DFT results

Q: What does r2SCAN+U+rVV10 give for CuSiF6·4H2O [P2_1/c]?
A: The mean Cu Bader volume is 9.1 Å^3, the mean H Bader volume is 1.8 Å^3, the mean Si Bader volume is 2.3 Å^3, the mean O Bader volume is 15.6 Å^3 and the mean F Bader volume is 13.9 Å^3.

Q: What does r2SCAN give for CsCaBiF6 [Imma]?
A: The mean Cs Bader volume is 41.5 Å^3, the mean Ca Bader volume is 11.7 Å^3, the mean Bi Bader volume is 17.9 Å^3 and the mean F Bader volume is 18.6 Å^3.

Q: What does r2SCAN give for MoPt12Ga3 [P4/mmm]?
A: The mean Mo Bader volume is 12.0 Å^3, the mean Pt Bader volume is 16.4 Å^3 and the mean Ga Bader volume is 10.5 Å^3.

Q: What does r2SCAN give for Ag2Pd(NO2)4 [P2_1/c]?
A: The mean Ag Bader volume is 19.5 Å^3, the mean Pd Bader volume is 17.1 Å^3, the mean N Bader volume is 7.5 Å^3 and the mean O Bader volume is 14.0 Å^3.

Task: estimate the r2SCAN+U result for CaMgNp2O8 [Cmmm].
Answer: mean Ca Bader volume 11.4 Å^3, mean Mg Bader volume 5.0 Å^3, mean Np Bader volume 14.4 Å^3 and mean O Bader volume 14.5 Å^3

Q: What does r2SCAN give for LaRuSn [C2/m]?
A: The mean La Bader volume is 22.9 Å^3, the mean Ru Bader volume is 22.6 Å^3 and the mean Sn Bader volume is 26.9 Å^3.

Q: What does r2SCAN+rVV10 give for C4H6N4O2 [Cmcm]?
A: The mean C Bader volume is 5.0 Å^3, the mean H Bader volume is 3.5 Å^3, the mean O Bader volume is 16.9 Å^3 and the mean N Bader volume is 13.9 Å^3.

Q: What does r2SCAN give for TlAlF4 [P4/mmm]?
A: The mean Tl Bader volume is 27.1 Å^3, the mean Al Bader volume is 3.0 Å^3 and the mean F Bader volume is 13.5 Å^3.

Q: What does r2SCAN give for TaPd7 [I4/mmm]?
A: The mean Ta Bader volume is 12.5 Å^3 and the mean Pd Bader volume is 15.5 Å^3.

Q: What does r2SCAN give for Ir7Al [Fm-3m]?
A: The mean Ir Bader volume is 15.5 Å^3 and the mean Al Bader volume is 4.3 Å^3.

Task: estimate the r2SCAN result for MnFe [P-3m1].
Answer: mean Mn Bader volume 13.3 Å^3 and mean Fe Bader volume 13.4 Å^3

Task: estimate the r2SCAN+rVV10 result for LaSe2F [Pm].
Answer: mean La Bader volume 20.0 Å^3, mean Se Bader volume 33.5 Å^3 and mean F Bader volume 13.3 Å^3

Task: estimate the r2SCAN result for RhCu2Zn4 [Cmmm].
Answer: mean Rh Bader volume 17.7 Å^3, mean Cu Bader volume 12.9 Å^3 and mean Zn Bader volume 13.6 Å^3

Task: estimate the r2SCAN result for Nb13In2 [P-1].
Answer: mean Nb Bader volume 18.0 Å^3 and mean In Bader volume 21.2 Å^3

Q: What does r2SCAN+rVV10 give for Sr2GaBiSb [Pmmn]?
A: The mean Sr Bader volume is 21.6 Å^3, the mean Ga Bader volume is 25.2 Å^3, the mean Bi Bader volume is 46.7 Å^3 and the mean Sb Bader volume is 52.4 Å^3.

Task: estimate the r2SCAN+rVV10 result for Cs2Ag2VTe4 [C222].
Answer: mean Cs Bader volume 38.6 Å^3, mean Ag Bader volume 24.3 Å^3, mean V Bader volume 12.9 Å^3 and mean Te Bader volume 44.1 Å^3

Q: What does r2SCAN give for Li2UPuN4 [I-4m2]?
A: The mean Li Bader volume is 3.5 Å^3, the mean U Bader volume is 15.4 Å^3, the mean Pu Bader volume is 17.2 Å^3 and the mean N Bader volume is 16.5 Å^3.

Q: What does r2SCAN give for HfWCr [Imma]?
A: The mean Hf Bader volume is 14.3 Å^3, the mean W Bader volume is 21.3 Å^3 and the mean Cr Bader volume is 14.1 Å^3.

Task: estimate the r2SCAN result for Y6Ga2S3 [C2/m].
Answer: mean Y Bader volume 19.2 Å^3, mean Ga Bader volume 36.1 Å^3 and mean S Bader volume 27.6 Å^3

Q: What does r2SCAN give for Ba3La2Ge4 [P21/c]?
A: The mean Ba Bader volume is 29.8 Å^3, the mean La Bader volume is 26.9 Å^3 and the mean Ge Bader volume is 37.3 Å^3.

Q: What does r2SCAN give for MgRuSn [Fdd2]?
A: The mean Mg Bader volume is 5.3 Å^3, the mean Ru Bader volume is 23.6 Å^3 and the mean Sn Bader volume is 22.0 Å^3.

Task: estimate the r2SCAN result for In3Ga2Sn3 [P-1].
Answer: mean In Bader volume 26.0 Å^3, mean Ga Bader volume 20.3 Å^3 and mean Sn Bader volume 28.9 Å^3

Q: What does r2SCAN+rVV10 give for RbAuNpS3 [Cmcm]?
A: The mean Rb Bader volume is 26.7 Å^3, the mean Au Bader volume is 22.3 Å^3, the mean Np Bader volume is 18.8 Å^3 and the mean S Bader volume is 28.1 Å^3.

Q: What does r2SCAN give for Pb4GaSb3O13 [R3m]?
A: The mean Pb Bader volume is 20.9 Å^3, the mean Ga Bader volume is 7.3 Å^3, the mean Sb Bader volume is 8.9 Å^3 and the mean O Bader volume is 13.1 Å^3.